* monolayer ZrSSe on monolayer SnS$_2$, Se-Zr-S from the bottom, in AbC BcA stacking, stacking sequence read from the bottom up, capital letters denote anions, lattice-matched by strain: rev-vdW-DF2 with spin-orbit coupling (remark: not checked against measurements) valence band maximum relative to the vacuum above (at Γ) -5.825 eV, share of the valence band maximum on layer 1 from the bottom 0.00 %, share of the valence band maximum on layer 2 from the bottom 100 %, conduction band minimum relative to the vacuum above (at M) -5.467 eV, share of the conduction band minimum on layer 1 from the bottom 50 %, share of the conduction band minimum on layer 2 from the bottom 50 %
* untwisted (0°) bilayer of MgBr$_2$ atop HfSe$_2$ with the bottom-to-top stacking sequence AbC BcA, stacking sequence read from the bottom up, capital letters denote anions, lattice-matched by strain: LDA (remark: not checked against measurements) valence band maximum relative to the vacuum above -5.559 eV, conduction band minimum relative to the vacuum above -5.170 eV
* bilayer of ZrSSe (S-Zr-Se from the bottom) in AbC AbC stacking, stacking listed bottom to top, anions in uppercase: rev-vdW-DF2 (remark: not checked against measurements) valence band maximum relative to the vacuum above -6.000 eV, conduction band minimum relative to the vacuum above -5.434 eV
* bilayer of GaSe-type GaInSe2 (Se-In-Ga-Se from the bottom) on SnSe2 in AbC BaaB stacking, stacking sequence read from the bottom up, capital letters denote anions, lattice-matched by strain: optB86b-vdW (remark: not checked against measurements) valence band maximum relative to the vacuum above -5.804 eV, conduction band minimum relative to the vacuum above -5.233 eV
* bilayer of MoSiGeN4 (N-Ge-N-Mo-N-Si-N from the bottom) on MoSi2N4 in AbBcBbA CaAbAaC stacking, stacking sequence read from the bottom up, capital letters denote anions, lattice-matched by strain: HSE06 on r²SCAN+rVV10 geometries (remark: not checked against measurements) valence band maximum relative to the vacuum above (at Γ) -5.274 eV, share of the valence band maximum on layer 1 from the bottom 98 %, share of the valence band maximum on layer 2 from the bottom 2 %, conduction band minimum relative to the vacuum above (at K) -3.625 eV, share of the conduction band minimum on layer 1 from the bottom 0.00 %, share of the conduction band minimum on layer 2 from the bottom 100 %
* bilayer of HfSSe (Se-Hf-S from the bottom) on ZrS$_2$ in AbC AcB stacking, stacking sequence read from the bottom up, capital letters denote anions, lattice-matched by strain: HSE06 on r²SCAN+rVV10 geometries (remark: not checked against measurements) valence band maximum relative to the vacuum above (at Γ) -6.324 eV, share of the valence band maximum on layer 1 from the bottom 0.00 %, share of the valence band maximum on layer 2 from the bottom 100 %, conduction band minimum relative to the vacuum above (at M) -5.000 eV, share of the conduction band minimum on layer 1 from the bottom 100 %, share of the conduction band minimum on layer 2 from the bottom 0.00 %
* an NbOI2-type monolayer of NbOCl2, at -2% strain along the metal-oxygen chain axis with the other axis held, relaxed from a polar start: HSE06 on r²SCAN+rVV10 geometries (remark: not checked against measurements; it has no polar well) valence band maximum relative to the vacuum above (at 0.58 of the way from X to S) -6.840 eV, conduction band minimum relative to the vacuum above (at Y) -5.039 eV
* Al$_2$Se$_3$ (monolayer, structure type α-In$_2$Se$_3$), polar starting point (bottom metal in tetrahedra, top metal in octahedra), relaxed: r²SCAN+rVV10 (remark: not checked against measurements) valence band maximum relative to the vacuum above (at 0.22 of the way from Γ to M) -6.856 eV, conduction band minimum relative to the vacuum above (at M) -4.840 eV
* an NbOI2-type monolayer of TaOFCl (Cl and F on alternate bridges, with the metals paired across Cl), relaxed from a polar start: LDA (remark: not checked against measurements; it has no polar well) valence band maximum relative to the vacuum above -5.424 eV, conduction band minimum relative to the vacuum above -4.773 eV
* NbOI$_2$-type TaOClBr monolayer, Cl/Br bridge-ordered, metals dimerized across Cl, relaxed from a polar start: HSE06 on r²SCAN+rVV10 geometries (remark: not checked against measurements; it has no polar well; another form is lower than the polar one) valence band maximum relative to the vacuum above (at 0.33 of the way from X to S) -6.347 eV, conduction band minimum relative to the vacuum above (at Y) -4.475 eV
* monolayer of MgBr$_2$ stacked on an identically oriented ZrSe$_2$ monolayer in the AbC AbC arrangement, stacking sequence read from the bottom up, capital letters denote anions, lattice-matched by strain: rev-vdW-DF2 with spin-orbit coupling (remark: not checked against measurements) valence band maximum relative to the vacuum above (at Γ) -5.507 eV, share of the valence band maximum on layer 1 from the bottom 100 %, share of the valence band maximum on layer 2 from the bottom 0.00 %, conduction band minimum relative to the vacuum above (at M) -5.177 eV, share of the conduction band minimum on layer 1 from the bottom 100 %, share of the conduction band minimum on layer 2 from the bottom 0.00 %
* bilayer of ZrSSe (Se-Zr-S from the bottom) on PtSe$_2$ in AbC BaC stacking, stacking sequence read from the bottom up, capital letters denote anions, lattice-matched by strain: HSE06 on r²SCAN+rVV10 geometries (remark: not checked against measurements) valence band maximum relative to the vacuum above (at 0.21 of the way from Γ to K) -6.068 eV, share of the valence band maximum on layer 1 from the bottom 80 %, share of the valence band maximum on layer 2 from the bottom 20 %, conduction band minimum relative to the vacuum above (at M) -5.012 eV, share of the conduction band minimum on layer 1 from the bottom 1 %, share of the conduction band minimum on layer 2 from the bottom 99 %
* bilayer of H-WSeTe (Se-W-Te from the bottom) in AbA CbC stacking, stacking listed bottom to top, anions in uppercase: rev-vdW-DF2 with spin-orbit coupling (remark: not checked against measurements) valence band maximum relative to the vacuum above (at K) -4.043 eV, share of the valence band maximum on layer 1 from the bottom 99 %, share of the valence band maximum on layer 2 from the bottom 1 %, conduction band minimum relative to the vacuum above (at 0.58 of the way from Γ to K) -3.485 eV, share of the conduction band minimum on layer 1 from the bottom 8 %, share of the conduction band minimum on layer 2 from the bottom 92 %
* monolayer PtSSe on monolayer PtS$_2$, S-Pt-Se from the bottom, in AbC AbC stacking, stacking sequence read from the bottom up, capital letters denote anions, lattice-matched by strain: LDA (remark: not checked against measurements) valence band maximum relative to the vacuum above -4.859 eV, conduction band minimum relative to the vacuum above -4.498 eV
* SiGeSeTe monolayer of the SnS structure type whose top side carries Si and Se and whose bottom side carries Ge and Te, relaxed from a polar start: HSE06 on r²SCAN+rVV10 geometries (remark: not checked against measurements; another form is lower than the polar one) valence band maximum relative to the vacuum above (at 0.76 of the way from Γ to X) -4.947 eV, conduction band minimum relative to the vacuum above (at 0.06 of the way from Y to S) -3.638 eV
* GaSe multilayer (N = 4) with stacking sequence (AbbA)(BaaB)(AccA)(CaaC), stacking listed bottom to top, anions in uppercase: optB86b-vdW (remark: not checked against measurements) valence band maximum relative to the vacuum above -5.420 eV, conduction band minimum relative to the vacuum above -4.295 eV